Calculated properties

SmCdGa (20-21) surface (space group #189) by DFT (r2SCAN) => surface energy per unit area 1.21 J m⁻²
cadmium cyanamide (CdCN2) (space group #122), (110) surface plane by r2SCAN+rVV10 => surface energy per unit area 0.47 J m⁻²
Lu12Y11AgO24(O2)12 (110) surface (space group #8) by DFT (r2SCAN) => surface energy per unit area 1.09 J m⁻²
BaNi2Al3 (space group P6/mmm), (11-21) surface, no spin by DFT (r2SCAN) => surface energy per unit area 0.62 J m⁻²
1T-platinum disulfide by r2SCAN+D4 => E_f -0.45 eV per atom [measured: formation enthalpy = -108.8 kJ/mol, or -0.3759 eV/atom]
BaPtAs (space group P213), (100) surface by DFT (r2SCAN) => surface energy per unit area 0.71 J m⁻²
magnesium metavanadate (MgV2O6) (space group #12), (20-1) surface plane by the study of adsorption in HSE06 (starting from r2SCAN's structures) => E_ads of OH (HSE06) 2.29 eV
Lu2MgSe4 (space group Fd-3m), (100) surface by r2SCAN+rVV10 => surface energy per unit area 0.71 J m⁻²